formula & system & method & remark & shortest W-Cl bond distance [Å] & longest W-Cl bond distance [Å] & length of the shortest bond from tungsten to surface rhodium [Å] & max. W-Rh bond length (adsorbate-substrate) [Å] & height z (z = 0 at the top heavy atom of the adsorbate-free surface) [Å] \\
\hline
bare Rh(111) surface & W atom (bonded to 5 Cl, and to 3 Rh of the surface) of intact adsorbed WCl5, coverage 1.01 per nm² & r²SCAN+rVV10 & includes a rearrangement of the slab; may be in another magnetic state; at best metastable, as a reacted form is lower & 2.33 & 2.55 & 2.44 & 2.78 & 2.2 \\